Relaxed structures from a DFT study of an interstitial N2 molecule in amorphous Ga-Zn oxide (Ga:Zn = 1:2)

They can include metastable forms and reference structures, such as a clean host or a free molecule. Learned potentials proposed many of the starting structures, and made any amorphous part.

A periodic cell (Ga24N2O84Zn48), relaxed in r2SCAN:
158
Lattice="12.67 0 0 0 12.67 0 0 0 12.67" pbc="T T T"
O 8.649 9.913 0.012
Ga 0.514 9.11 0.076
Zn 3.4 10.649 0.115
O 6.693 11.654 0.098
O 6.694 7.917 0.363
O 11.799 10.287 0.539
Zn 5.809 0.584 0.684
O 4.047 12.338 0.816
Zn 7.144 6.129 0.905
O 11.889 0.86 0.983
Zn 10.192 9.267 0.981
Zn 6.882 9.92 0.961
Ga 10.04 0.641 1.137
Zn 8.844 3.808 1.092
Zn 1.038 6.046 1.255
Ga 10.319 6.255 1.289
Zn 4.317 5.684 1.497
O 1.19 8.005 1.47
O 8.935 2.015 1.643
Zn 12.083 11.702 1.871
O 2.998 10.152 1.965
O 8.744 5.596 2.068
O 2.632 5.403 2.233
O 11.937 5.807 2.184
N 0.67 2.661 2.373
O 6.144 1.171 2.474
O 5.884 6.178 2.514
O 10.387 8.003 2.529
Zn 4.441 11.3 2.533
O 10.174 12.023 2.463
N 1.389 1.858 2.55
O 5.97 9.968 2.661
Ga 2.219 8.815 2.837
Ga 7.713 1.86 3.057
Zn 5.651 8.036 3.177
O 0.624 11.495 3.26
Zn 12.142 7.535 3.371
Zn 7.388 5.303 3.492
Zn 12.067 4.536 3.692
O 3.726 8.1 3.72
Zn 4.873 1.663 3.824
Zn 1.987 12.65 3.788
O 7.214 3.426 3.865
Ga 2.794 4.645 3.859
O 3.871 12.548 3.901
Zn 9.207 8.104 3.966
O 3.671 3.088 4.14
O 0.807 8.767 4.075
Zn 6.874 10.25 4.349
Ga 9.896 12.007 4.291
O 8.589 0.924 4.361
O 7.341 8.213 4.439
O 10.546 3.789 4.515
O 1.108 4.093 4.545
Ga 0.094 10.412 4.649
O 10.949 10.347 4.738
O 12.048 6.329 5.019
O 8.523 10.937 5.009
Zn 10.18 2.099 5.205
O 1.321 0.984 5.295
O 8.149 5.663 5.307
Zn 2.219 2.6 5.446
O 3.015 5.744 5.363
Ga 3.698 7.512 5.439
O 10.852 0.366 5.529
Zn 10.084 5.285 5.592
Zn 4.428 12.161 5.727
O 5.617 1.212 5.762
Zn 7.514 3.773 5.755
O 5.656 10.699 5.769
Zn 1.018 5.566 5.856
O 5.418 6.933 5.862
O 9.744 8.056 5.857
Zn 7.582 0.871 6.032
Ga 7.257 7.178 6.062
Ga 9.572 9.895 6.149
O 1.016 10.932 6.151
Zn 11.519 7.498 6.492
Zn 4.751 5.281 6.648
O 8.764 2.56 6.673
O 2.717 8.149 6.803
Ga 1.469 12.643 6.802
O 5.97 3.837 6.922
Ga 4.904 2.227 7.136
O 3.169 2.804 7.112
O 3.265 12.501 7.215
Ga 6.587 10.79 7.322
Zn 11.173 12.449 7.315
O 10.65 5.783 7.415
O 7.968 9.529 7.382
Zn 1.621 9.594 7.364
O 7.589 12.358 7.529
O 10.512 10.611 7.588
O 12.646 8.425 7.718
O 0.966 5.212 7.78
O 7.493 6.696 7.851
O 0.225 0.257 8.115
Zn 2.223 6.884 8.137
O 3.73 5.614 8.198
Ga 9.662 2.664 8.305
O 11.45 3.125 8.314
Zn 2.562 4.005 8.424
Ga 11.928 4.884 8.447
Zn 9.31 6.504 8.562
O 10.037 0.872 8.741
Ga 11.489 9.465 8.676
O 5.46 10.686 8.738
O 5.7 1.976 8.783
Zn 6.745 3.649 8.8
Zn 3.747 11.628 8.864
Ga 8.599 9.44 9.116
O 2.28 10.286 9.094
Ga 8.486 12.617 9.098
O 10.091 8.292 9.243
Zn 12.193 1.506 9.423
O 8.587 3.603 9.443
Ga 6.788 6.687 9.595
O 5.922 4.929 9.996
O 5.126 7.356 10.036
O 8.891 11.025 10.007
Ga 4.068 5.741 10.07
O 11.78 5.655 10.116
O 2.459 7.075 10.085
Zn 5.502 9.429 10.107
O 7.316 8.665 10.157
O 11.949 10.248 10.194
Zn 0.99 11.211 10.207
Ga 5.662 0.998 10.334
O 3 4.182 10.287
O 4.107 0.022 10.431
O 8.48 6.361 10.391
O 7.405 0.409 10.509
Zn 2.673 8.952 10.527
O 0.001 0.014 10.936
Zn 0.925 6.341 10.915
Zn 10.912 7.362 10.88
O 12.45 2.671 11.006
Zn 8.724 4.604 11.133
Zn 11.162 11.432 11.463
O 12.611 7.807 11.642
O 4.32 9.325 11.647
Zn 1.96 3.551 11.696
Zn 11.773 4.319 11.671
Ga 8.18 11.615 11.734
Zn 5.67 3.942 11.767
Zn 8.26 8.107 11.806
O 1.732 10.157 11.847
O 5.319 2.017 11.913
Zn 3.449 0.84 12.05
Zn 5.036 7.577 12.072
Ga 0.23 1.311 12.197
O 9.734 12.529 12.179
O 0.871 5.005 12.338
O 4.541 5.671 12.282
O 1.954 1.854 12.529
O 7.359 4.444 12.603
O 10.186 4.694 12.62
O 9.977 7.493 12.601

A periodic cell (Ga24N2O84Zn48), relaxed in HSE06:
158
Lattice="12.67 0 0 0 12.67 0 0 0 12.67" pbc="T T T"
O 8.656 9.915 0.021
Ga 0.514 9.106 0.078
Zn 3.407 10.628 0.116
O 6.708 11.654 0.109
O 6.7 7.909 0.357
O 11.806 10.28 0.55
Zn 5.814 0.58 0.688
O 4.056 12.323 0.807
Zn 7.14 6.12 0.908
O 11.894 0.86 0.971
Zn 10.198 9.258 0.983
Zn 6.89 9.919 0.967
Ga 10.048 0.649 1.145
Zn 8.848 3.803 1.071
Zn 1.036 6.039 1.262
Ga 10.312 6.25 1.286
Zn 4.321 5.667 1.509
O 1.195 8.001 1.463
O 8.944 2.019 1.653
Zn 12.089 11.709 1.875
O 3.019 10.125 1.962
O 8.744 5.588 2.059
O 2.632 5.388 2.233
O 11.928 5.811 2.181
N 0.685 2.676 2.334
O 6.146 1.189 2.469
N 1.379 1.863 2.527
O 5.888 6.176 2.516
O 10.368 8 2.537
Zn 4.44 11.291 2.531
O 10.19 12.043 2.473
O 5.981 9.96 2.67
Ga 2.215 8.808 2.832
Ga 7.716 1.858 3.058
Zn 5.644 8.033 3.186
O 0.645 11.482 3.249
Zn 12.126 7.537 3.373
Zn 7.398 5.292 3.485
Zn 12.053 4.544 3.694
O 3.714 8.089 3.722
Zn 4.87 1.654 3.824
Zn 1.99 12.648 3.795
O 7.219 3.421 3.866
Ga 2.775 4.628 3.852
O 3.875 12.537 3.902
Zn 9.203 8.122 3.99
O 3.66 3.081 4.128
O 0.801 8.77 4.059
Ga 9.905 12.008 4.296
O 8.577 0.918 4.364
Zn 6.874 10.243 4.366
O 10.541 3.798 4.525
O 1.096 4.083 4.537
O 7.331 8.206 4.46
Ga 0.107 10.417 4.644
O 10.968 10.367 4.75
O 12.048 6.332 5.021
O 8.543 10.918 4.992
Zn 10.158 2.105 5.202
O 1.331 0.979 5.298
O 8.143 5.662 5.307
Zn 2.22 2.597 5.448
O 2.999 5.728 5.351
Ga 3.678 7.493 5.433
O 10.844 0.379 5.527
Zn 10.083 5.295 5.599
Zn 4.43 12.162 5.731
O 5.611 1.217 5.768
Zn 7.503 3.772 5.754
O 5.669 10.712 5.783
Zn 1.008 5.545 5.853
O 5.392 6.907 5.852
O 9.769 8.079 5.861
Zn 7.576 0.871 6.04
Ga 7.22 7.151 6.051
O 1.038 10.931 6.14
Ga 9.583 9.908 6.161
Zn 11.531 7.505 6.495
Zn 4.717 5.253 6.631
O 8.757 2.567 6.676
O 2.697 8.13 6.79
Ga 1.472 12.64 6.802
O 5.963 3.833 6.921
Ga 4.903 2.225 7.141
O 3.175 2.814 7.111
O 3.264 12.504 7.216
Ga 6.593 10.796 7.334
Zn 11.17 12.465 7.311
O 10.65 5.793 7.419
Zn 1.625 9.591 7.363
O 7.986 9.559 7.397
O 7.587 12.365 7.541
O 10.521 10.624 7.592
O 12.639 8.446 7.724
O 0.955 5.207 7.779
O 7.484 6.725 7.841
O 0.223 0.277 8.098
Zn 2.227 6.875 8.14
O 3.727 5.607 8.195
Ga 9.652 2.665 8.306
O 11.433 3.137 8.321
Zn 2.555 4.004 8.429
Ga 11.919 4.889 8.448
Zn 9.304 6.545 8.54
O 10.025 0.88 8.743
Ga 11.485 9.479 8.682
O 5.456 10.678 8.735
O 5.693 1.974 8.785
Zn 6.736 3.644 8.801
Zn 3.748 11.629 8.865
Ga 8.6 9.451 9.126
O 2.28 10.288 9.094
Ga 8.482 12.621 9.108
O 10.091 8.308 9.251
Zn 12.188 1.509 9.421
O 8.575 3.588 9.444
Ga 6.791 6.684 9.587
O 5.922 4.932 9.991
O 5.134 7.346 10.031
O 8.882 11.033 10.018
Ga 4.074 5.737 10.056
O 11.786 5.657 10.114
O 2.466 7.071 10.083
Zn 5.511 9.421 10.102
O 7.322 8.663 10.156
O 11.94 10.257 10.198
Zn 0.987 11.193 10.225
Ga 5.66 1.001 10.336
O 3.007 4.186 10.288
O 4.104 0.036 10.426
O 8.481 6.362 10.37
O 7.397 0.406 10.513
Zn 2.677 8.952 10.522
O 0.008 0.018 10.936
Zn 0.927 6.349 10.916
Zn 10.917 7.358 10.883
O 12.45 2.67 11.007
Zn 8.718 4.612 11.121
Zn 11.175 11.444 11.481
O 12.615 7.816 11.634
O 4.322 9.313 11.634
Zn 1.962 3.56 11.697
Zn 11.781 4.323 11.668
Ga 8.188 11.619 11.745
Zn 5.668 3.947 11.769
Zn 8.26 8.118 11.81
O 5.322 2.017 11.913
O 1.734 10.147 11.852
Zn 3.462 0.844 12.06
Zn 5.049 7.569 12.061
Ga 0.237 1.314 12.189
O 9.734 12.532 12.194
O 0.874 5.012 12.335
O 4.554 5.667 12.299
O 1.957 1.856 12.515
O 7.363 4.441 12.594
O 10.189 4.694 12.612
O 9.977 7.487 12.602
